With HSE, we obtain for GaHf₂P (Cmcm) a formation enthalpy of -0.99 eV atom⁻¹.
With HSE, we obtain for W₅Nb₃ (P4/mmm) a formation enthalpy of -0.06 eV atom⁻¹.
Calculations on PtTa₂W (P4/mmm) with GGA-PBEsol yield a formation enthalpy of -0.28 eV atom⁻¹.
With LAK, we obtain for ScIrCoGa (F-43m) a formation enthalpy of -0.60 eV atom⁻¹.
Calculations on Cd₂Be₂S₃Se (P3m1) with r²SCAN yield a formation enthalpy of -0.81 eV atom⁻¹.
In the lab, SnO2 (rutile, P42/mnm) shows a formation enthalpy of -138.8 kcal/mol. With GGA-PBEsol, we obtain for SnO₂ (stannic oxide) (Pnma) a formation enthalpy of -1.62 eV atom⁻¹.
Calculations on Au3AgCu2 (P4/mmm) with AM05 (remark: doubtful: it includes the strain energy of another functional's geometry) yield a formation enthalpy of -0.05 eV atom⁻¹.
Calculations on Po₃Se₂S₄ (P1) with LDA (remark: doubtful: it relaxed to a cell whose proportions differ from the given one's by over 8%) yield a formation enthalpy of -0.07 eV atom⁻¹.
Calculations on PbGe₅Si₂ (Pmm2) with LDA (remark: doubtful: it includes the strain energy of another functional's geometry) yield a formation enthalpy of 0.12 eV atom⁻¹.
Calculations on IrKTe₂ (P3̄m1) with optB88-vdW yield a formation enthalpy of -0.48 eV atom⁻¹.
With rev-vdW-DF2, we obtain for BaZnO₂ (barium zincate) (Cmcm) (remark: doubtful: it includes the strain energy of another functional's geometry) a formation enthalpy of -2.24 eV atom⁻¹.
Calculations on Al₄Cu₂RuIr (P3m1) with optB88-vdW (remark: doubtful: it includes the strain energy of another functional's geometry) yield a formation enthalpy of -0.40 eV atom⁻¹.